Calculated properties

crystal; symmetry; case; theory; remark; result
barium calcium phosphide BaCa2P2; P-3m1; -; ensemble Monte Carlo (on r2SCAN's valleys corrected by HSE06); -; "maximum drift velocity of electrons at 600 K 0.619 10⁷ cm/s; field at which electrons reach 90% of their maximum velocity at 600 K 260 kV/cm; electron mobility along the field by Monte Carlo at 600 K 26 cm²/(V s); mean energy of electrons at 100 kV/cm and 600 K 0.098 eV; mean velocity of electrons over their first 50 nm at 100 kV/cm and 600 K 0.24 10⁷ cm/s; drift velocity of electrons at 100 kV/cm and 600 K 0.25 10⁷ cm/s"
strontium gallium phosphide Sr3Ga2P4; C2/c; bands: hse06, direction: fastest, kelvin: 600, field: 100, length: 50, height: 1.0; ensemble Monte Carlo (on r2SCAN's valleys corrected by HSE06, with an input set by hand); with an input chosen by hand, with couplings borrowed from higher states; "maximum drift velocity of electrons at 600 K 0.626 10⁷ cm/s; field at which electrons reach 90% of their maximum velocity at 600 K 140 kV/cm; fall of the electrons' velocity between the field of its maximum and twice that field at 600 K 17 %; drift velocity of electrons at 100 kV/cm and 600 K 0.47 10⁷ cm/s; mean energy of electrons at 100 kV/cm and 600 K 0.124 eV; mean velocity of electrons over their first 50 nm at 100 kV/cm and 600 K 0.46 10⁷ cm/s"
InAlP2; P-4m2; bands: hse06, direction: fastest, kelvin: 600, field: 100, length: 50, screening: 0.0141; ensemble Monte Carlo (on r2SCAN's valleys corrected by HSE06, with an input set by hand); with an input chosen by hand; "maximum drift velocity of electrons at 600 K 0.73 10⁷ cm/s; field at which electrons reach 90% of their maximum velocity at 600 K 63 kV/cm; fall of the electrons' velocity between the field of its maximum and twice that field at 600 K 13 %; drift velocity of electrons at 100 kV/cm and 600 K 0.73 10⁷ cm/s; mean energy of electrons at 100 kV/cm and 600 K 0.228 eV; mean velocity of electrons over their first 50 nm at 100 kV/cm and 600 K 0.84 10⁷ cm/s"
calcium magnesium arsenide CaMg2As2; P-3m1; -; ensemble Monte Carlo (on r2SCAN's valleys corrected by HSE06); still rising where the simulation ends; maximum drift velocity of electrons at 600 K 0.706 10⁷ cm/s